## isolated neutral Ge–Tl atom pair, lowest state identified, atoms colliding head-on, vs. initial relative kinetic energy
scalar-relativistic ωB97M-V results
remark: not checked against measurements
turning-point distance for a collision energy of 300 eV: 0.932 Å
turning-point distance for a collision energy of 1000 eV: 0.688 Å
turning-point distance for a collision energy of 3000 eV: 0.506 Å

## aqueous oxidation of the Si-Si bond of SiH2(OH)-Si(SiH3)2GeH3 (a cluster model of SiGe) by HO2⁻, reactants plus 3 explicit H2O, etchant conc. 1 M, multistep oxidative route
r²SCAN-D4/SMD//B3LYP-D4 results
remark: this method missed its lab check
activation free energy at 25 °C (largest rise from the reactants or any earlier minimum): 30.0 kJ/mol
per-bond log10 TST rate (rate in s⁻¹) for 1 M etchant at T = 25 °C: 7.5

## Al(CH3CH(CH2)CH3)I2 adsorbed on Al-terminated θ-CuAl2(001)
rev-vdW-DF2 results
remark: this method missed its lab check
chemisorption or physisorption energy (negative if bound): -2.10 eV
formation energy referenced to solid Al and gas-phase CH4, HI and H2: -1.50 eV

## C (space group Fd-3m, No. 227), substitutional silver atom, charge state 0, 3 unpaired spins
HSE06 (partly with r²SCAN force constants) + T-matrix and Boltzmann transport results
remark: the same calculation in r2SCAN missed its lab check; leaves out scattering by the defect's spin or reorientation; from a small supercell, whose images affect the defect strongly
lattice thermal conductivity κ_L (300 K, 1e17 defects/cm³): 2580 W m⁻¹ K⁻¹
lattice thermal conductivity at 300 K for a defect concentration of 1 × 10¹⁸ cm⁻³: 2410 W m⁻¹ K⁻¹
phonon contribution to the thermal conductivity at 300 K with 1 × 10¹⁹ defects per cm³: 1670 W m⁻¹ K⁻¹
lattice heat conductivity for 1 × 10²⁰ defects per cubic centimetre at 300 K: 554 W m⁻¹ K⁻¹